| Formula | Space group | System | Theory | Remark | Result |
|---|---|---|---|---|---|
| Na4PNF2 | P3m1 | at 6 GPa | DFT (LDA) | - | density of states within about 0.2 eV of the Fermi energy 0.154 states/eV per atom |
| TaNbCN | P6_3mc | (0001)-plane biaxial strain: +1.6% | vdW-DF-C09 | - | density of states within about 0.2 eV of the Fermi energy 0.307 states/eV per atom; energy relative to the unstrained structure 9.935 meV/atom; average in-plane normal stress (+ tensile, − compressive) 8.723 GPa |
| SrZrPd4As2 | R-3m | at 2 GPa | DFT-PBE | - | density of states within about 0.2 eV of the Fermi energy 0.181 states/eV per atom |
| Sr2TiCoO6 | P4/mmm | uniaxial strain ε = +1.5% along [001] | DFT (LDA) | - | density of states within about 0.2 eV of the Fermi energy 0.461 states/eV per atom; spin polarization near the Fermi level -88.14 % |
| GaInAsBi | Pmm2 | - | r²SCAN+D3(BJ) | doubtful | density of states within about 0.2 eV of the Fermi energy 0.037 states/eV per atom |
| Ti2NiCN2 | P3m1 | - | optB88-vdW | - | density of states within about 0.2 eV of the Fermi energy 0.525 states/eV per atom |
| Al2B2N3As | R3m | - | r²SCAN+D4 | - | density of states within about 0.2 eV of the Fermi energy 0.095 states/eV per atom |
| InBGe | P6_3/mmc | - | DFT-PBEsol | doubtful | density of states within about 0.2 eV of the Fermi energy 0.194 states/eV per atom |
| TaHf2NbSi4 | Pmmm | - | PW91 | - | density of states within about 0.2 eV of the Fermi energy 0.441 states/eV per atom |
| Pb2ZnS2Se | P-3m1 | - | DFT-PBEsol | doubtful | density of states within about 0.2 eV of the Fermi energy 0.028 states/eV per atom |
| IrAg | P-6m2 | - | DFT-PBEsol | - | density of states within about 0.2 eV of the Fermi energy 1.247 states/eV per atom |
| TaSbCl | P3m1 | P = 4 GPa | vdW-DF-cx | - | density of states within about 0.2 eV of the Fermi energy 0.427 states/eV per atom; ⟨v_F⟩ 5.468 10⁵ m/s |
| Ti2SiGe | C2/m | -2.4% biaxial strain in the (001) plane | DFT-PBEsol | - | density of states within about 0.2 eV of the Fermi energy 0.500 states/eV per atom; ⟨v_F⟩ 3.405 10⁵ m/s; energy relative to the unstrained structure 11.34 meV/atom; average in-plane normal stress (+ tensile, − compressive) -5.347 GPa |
| AgF | Fm-3m | at the lattice parameters of NaF | DFT-PBE | doubtful | density of states within about 0.2 eV of the Fermi energy 0.245 states/eV per atom |
| Co2AgAl3 | Cm | P = 4.5 GPa | DFT-PBE | - | density of states within about 0.2 eV of the Fermi energy 0.530 states/eV per atom |
| InBSF4 | F-43m | - | DFT (LDA) | doubtful | density of states within about 0.2 eV of the Fermi energy 0.063 states/eV per atom |